* amorphous HfO2 with 6.7 OH per nm², reaction O-H* + HfCp(OMe)3 → O-Hf(C5H5)(OMe)2* + MeOH (HfCp(OMe)3 = (cyclopentadienyl)trimethoxohafnium) at a full inhibitor layer of (dimethylamino)trimethylsilane (bound by SiMe3(NMe2) + H* → SiC3H9* + C2H7N; 2.5 per nm²), less one molecule per cell,, 1.19 nm² cell: rev-vdW-DF2//r2SCAN+rVV10 (remark: not checked against measurements; one patch of a glass that a learned potential made) TS energy relative to separated reactants -0.38 eV, activation barrier from the adsorbed state 0.82 eV, inhibitor-induced shift in transition-state energy (inhibited minus uninhibited surface, each at its best site) 1.12 eV, overall reaction energy, separated reactants to separated products 0.04 eV
* bare W(110), reaction [C4H9S]* + Zr(NMe2)4 → NMe2* + [C4H9S]Zr(NMe2)3 (Zr(NMe2)4 = tetrakis(dimethylamido)zirconium) at a full inhibitor layer of butanethiol (bound by BuSH → C4H9S* + ½ H2; 6.1 per nm²), 1.48 nm² cell: r2SCAN+rVV10 (remark: not checked against measurements; an inhibitor lifts off the surface, over an unknown barrier; from a constrained structure, not a true saddle) TS energy relative to separated reactants 7.51 eV, activation barrier from the adsorbed state 7.98 eV
* clean Rh(111) surface, reaction Hf(NMe2)4 → C8H23HfN4* + H* (by C-H scission; Hf(NMe2)4 = tetrakis(dimethylamido)hafnium) at a full inhibitor layer of aniline (bound by aniline → C6H6N* + ½ H2; 3.0 per nm²), less one molecule per cell,, 0.99 nm² cell: rev-vdW-DF2//r2SCAN+rVV10 (remark: not checked against measurements; its electronic state is in doubt; r2SCAN+rVV10's magnetism here may be an artefact) TS energy relative to separated reactants -0.81 eV, activation barrier from the adsorbed state 0.33 eV, inhibitor-induced shift in transition-state energy (inhibited minus uninhibited surface, each at its best site) 2.04 eV, energy of the adsorbed products relative to the separated reactants -1.36 eV
* bare Cu(111), reaction AlH3(NMe3) → AlH3* + NMe3* (AlH3(NMe3) = trihydrido(trimethylamine)aluminium) at a full inhibitor layer of aniline (bound by aniline → C6H6N* + ½ H2; 5.4 per nm²), 1.48 nm² cell: r2SCAN+rVV10 (remark: not checked against measurements; a surface atom is drawn up, over an unknown barrier; an inhibitor lifts off the surface, over an unknown barrier; from a constrained structure, not a true saddle; includes a rearrangement of the surface; other bonds change too) TS energy relative to separated reactants 2.29 eV, activation barrier from the adsorbed state 2.59 eV, inhibitor-induced shift in transition-state energy (inhibited minus uninhibited surface, each at its best site) 3.46 eV
* clean TiN(100), reaction [C4H7O2]* + Ru(tmm)(CO)3 → [C4H7O2]Ru(tmm)(CO)2* + CO (Ru(tmm)(CO)3 = tricarbonyl(trimethylenemethane)ruthenium) at a full inhibitor layer of butanoic acid (bound by nPrCOOH → C4H7O2* + ½ H2; 5.6 per nm²), less one molecule per cell,, 1.78 nm² cell: rev-vdW-DF2//r2SCAN+rVV10 (remark: not checked against measurements; from a constrained structure, not a true saddle) TS energy relative to separated reactants 4.45 eV
* a-SiO2 (4.1 OH/nm²), reaction O-H* + Mn(iPr-amd)2 → O-Mn(iPr-amd)* + HiPr-amd (Mn(iPr-amd)2 = bis(N,N'-diisopropylacetamidinato)manganese) at a full inhibitor layer of (dimethylamino)trimethylsilane (bound by SiMe3(NMe2) + H* → SiC3H9* + C2H7N; 2.8 per nm²), 1.45 nm² cell: r2SCAN+rVV10 (remark: not checked against measurements; a higher saddle may lie on the way; one patch of a glass that a learned potential made; the slab has a lower form) TS energy relative to separated reactants 2.13 eV, activation barrier from the adsorbed state 2.98 eV
* clean Ru(0001) surface, reaction NiCp2 → Ni(C5H5)* + C5H5* (NiCp2 = bis(cyclopentadienyl)nickel) at a full inhibitor layer of (dimethylamino)trimethylsilane (bound by SiMe3(NMe2) → SiC5H14N* + ½ H2; 1.9 per nm²), 1.57 nm² cell: optB88-vdW//r2SCAN+rVV10 (remark: not checked against measurements; from a constrained structure, not a true saddle; the inhibitors move aside, over an unknown barrier; the top may be a constrained point on the way into the layer) TS energy relative to separated reactants 0.11 eV, inhibitor-induced shift in transition-state energy (inhibited minus uninhibited surface, each at its best site) 3.41 eV
* OH-covered wurtzite CoO(0001) (5.7 bridging OH/nm²) as a model for the native oxide on Co, reaction [C2H5O]* + Ru(tmm)(CO)3 → [C2H5O]Ru(tmm)(CO)2* + CO (Ru(tmm)(CO)3 = tricarbonyl(trimethylenemethane)ruthenium) at a full inhibitor layer of ethanol (bound by EtOH + OH* → C2H5O* + H2O; 5.7 per nm²), 1.40 nm² cell: r2SCAN+rVV10 (remark: not checked against measurements; from a constrained structure, not a true saddle) TS energy relative to separated reactants 3.99 eV, activation barrier from the adsorbed state 4.38 eV
* amorphous Al2O3 with 7.2 OH per nm², reaction O-H* + InMe3 → O-InMe2* + CH4 (InMe3 = trimethylindium) at a full inhibitor layer of aniline (bound by aniline + OH* → C6H6N* + H2O; 4.5 per nm²), 1.11 nm² cell: r2SCAN+rVV10 (remark: not checked against measurements; one patch of a glass that a learned potential made; the slab has a lower form) TS energy relative to separated reactants 0.88 eV, activation barrier from the adsorbed state 1.40 eV, inhibitor-induced shift in transition-state energy (inhibited minus uninhibited surface, each at its best site) 1.82 eV, energy of the adsorbed products relative to the separated reactants 0.13 eV, overall reaction energy, separated reactants to separated products -1.55 eV
* (2×1)-O/Mo(110) with 1/2 ML of O at 3-fold sites, reaction Ru(tmm)(CO)3 → RuC6H6O2* + CO* (Ru(tmm)(CO)3 = tricarbonyl(trimethylenemethane)ruthenium) at a full inhibitor layer of aniline (bound by aniline → C6H6N* + ½ H2; 3.9 per nm²), 1.82 nm² cell: r2SCAN+rVV10 (remark: not checked against measurements; a higher saddle may lie on the way; from a constrained structure, not a true saddle; the inhibitors move aside, over an unknown barrier) TS energy relative to separated reactants 2.59 eV, activation barrier from the adsorbed state 3.06 eV, inhibitor-induced shift in transition-state energy (inhibited minus uninhibited surface, each at its best site) 3.05 eV
* amorphous Si3N4 with 4.3 NH2 and 4.3 NH per nm², reaction N-H* + MoO2Cl2 → N-MoO2Cl* + HCl at a full inhibitor layer of octylphosphonic acid (bound by OctPO3H2 + NH2* → PC8H18O3* + NH3; 4.3 per nm²), less one molecule per cell,, 1.16 nm² cell: rev-vdW-DF2//r2SCAN+rVV10 (remark: not checked against measurements; an unconfirmed saddle; its edge-sharing tetrahedra may be unusually reactive; one patch of a glass that a learned potential made; the reference layer relaxed to a lower form; the slab has a lower form) TS energy relative to separated reactants 1.01 eV, activation barrier from the adsorbed state 1.45 eV